First-principles data

formula, symmetry, case, functional, result, lab value
MoTi2C2Si, "P-6m2, no. 187", -, r²SCAN, crystal density 5.661 g/cc; average nearest-neighbor distance ⟨dNN⟩ 2.207 angstrom; cell parameter a 3.077 angstrom; unit cell dimension c 17.44 angstrom; mean distance d_avg of the 3 nearest atoms from the Mo site 2.122 angstrom, -
ordered SrZr0.5Ti0.5O3, "Fm-3m, no. 225", -1% uniaxial strain parallel to [001], r²SCAN, crystal density 5.239 g/cc; average nearest-neighbor distance ⟨dNN⟩ 2.138 angstrom; d_min(Ti–first shell) 1.934 angstrom; maximum distance from Ti to its first-shell neighbors 1.961 angstrom; average lateral strain 0.215 %, -
ordered In0.5Ga0.5Sb, "P3m1, no. 156", -, GGA-PBE, crystal density 5.340 g/cc; average nearest-neighbor distance ⟨dNN⟩ 2.759 angstrom; cell parameter a 4.535 angstrom; unit cell dimension c 14.95 angstrom; mean distance d_avg of the 4 nearest atoms from the Sb site 2.787 angstrom, -
Ti3C2Ge MAX phase, -, -, r²SCAN, crystal density 5.405 g/cc; average nearest-neighbor distance ⟨dNN⟩ 2.217 angstrom; cell parameter a 3.094 angstrom; unit cell dimension c 17.81 angstrom; mean distance d_avg of the 6 nearest atoms from the Ge site 2.744 angstrom, "density 5.55 g/cm³, a = 3.07, c = 17.76 Å"